Calculated properties

1. AgCd2AlS4 (space group I-42m): PET-MAD-S 1.6+D3(BJ) (machine-learned potential) cell volume per atom 22.8 Å^3/atom
2. monoclinic O3Y2 (space group C2/m, no. 12), (010) biaxial strain, ε = +3%: HSE06 calculated minimum vertical band gap 5.682 eV; vs lab value: unstrained O3Y2 (Ia-3): band gap = 5.6 eV (approximate)
3. Y2ScIrAl3Sn2 (space group Amm2): r2SCAN calculated density 6.426 g/cm^3, ⟨d_NN⟩ 2.753 angstrom, lattice parameter a 4.267 angstrom, b lattice parameter 12.26 angstrom, lattice constant c 7.247 angstrom, d_avg (Al site to first-shell neighbours) 2.976 angstrom
4. AgBCdHgSe4 (space group I-4, no. 82): PET-OMAD-S (machine-learned potential) cell volume per atom 23.3 Å^3/atom
5. Cd3HgZnS5 (space group R3m): HSE06 cell volume per atom 24.5 Å^3/atom
6. Ta3Ge (space group I-4), on the lattice of Ta3Si: HSE06 density of states within about 0.4 eV of the Fermi energy 0.464 states/eV per atom
7. Ir2PdZr (space group P4/mmm, no. 123): OFR2 cell volume per atom 15.4 Å^3/atom
8. CS2 (space group Pbcn), at 6 GPa: r²SCAN+D3(BJ) electron band mass 0.77 m0